Calculated properties

When In5P4As (space group Imm2) is calculated with MACE-MPA-0 (machine-learned potential), the formation enthalpy is -0.24 eV atom⁻¹.

We ran DFT (PBE) on a δ-H2Ti(111) slab (7.7 Å film) and found that its γ_surf is 1.28 J m⁻².

We ran DFT (PBEsol) on an ε-Fe(0001) slab (7.6 Å film) (remark: doubtful) and found that its work function φ is 4.71 eV. Measurements on Fe (phase not stated) find a work function of 4.5 eV (value at 0 K).

We ran PW91 on the (010) surface of Pt2Mo-type VNi2 (space group Immm) (5.3 Å film) and found that its density of electronic states g(E) within roughly 0.2 eV on either side of the Fermi level is 1.680 states/eV per atom.

When an ordered NiGe0.5Si0.5(010) slab (space group Pmn2_1, No. 31) (10.8 Å film) is calculated with SevenNet-0 (machine-learned potential), the γ_surf is 1.31 J m⁻².

We ran DFT (PBE) on a rh-In2O3(0001) slab (12.3 Å film) and found that its γ_surf is 1.04 J m⁻².

When a c-Si(001) slab (5.4 Å film, hydrogen-capped) is calculated with HSE06@PBE, the IP is 5.80 eV.

When an AuSbTe2(11-20) slab (space group R3m, No. 160) (6.2 Å film) is calculated with DFT (PBE), the density of electronic states g(E) within roughly 0.2 eV on either side of the Fermi level is 0.500 states/eV per atom.

When a Cd2P2Sr(0001) slab (space group P-3m1, No. 164) (22.0 Å film) is calculated with WC (remark: doubtful: it includes the strain energy of another functional's geometry), the γ_surf is 0.55 J m⁻².

When the Sb_Ge defect (next to 3 Ge and 1 Si) in ordered Ge0.4Si0.6 (space group C2/m, No. 12) (1 in 12) is calculated with SevenNet-0 (machine-learned potential), the substitution energy is 0.46 eV.

We ran r2SCAN meta-GGA on Zn substituting for Ni in MnFeNi6 (space group Fm-3m) (1 in 24) and found that its density of electronic states g(E) within roughly 0.4 eV on either side of the Fermi level is 0.531 states/eV per atom, its near-E_F spin polarization is -41.29 %, its M_tot per cell is 42.49 μ_B and its highest spin moment of any atom is 3.526 μ_B.

We ran DFT (PBE) on an ordered YAlGe0.5Si0.5(010) slab (space group Amm2, No. 38) (8.0 Å film) (remark: doubtful) and found that its density of electronic states g(E) within roughly 0.2 eV on either side of the Fermi level is 0.486 states/eV per atom.